DFT results

With DFT (r2SCAN), we obtain for migration of the H interstitial in tantalum nitride in P-62m (at the energy maximum along the 3D migration pathway, H 1-fold coordinated by N, host N pushed off regular sites) a shortest H-N interatomic distance of 1.04 Å, a H–vacancy distance (vacancy on the nearest ideal N site) of 0.88 Å and a jump length λ of the hydrogen atom of 3.54 Å.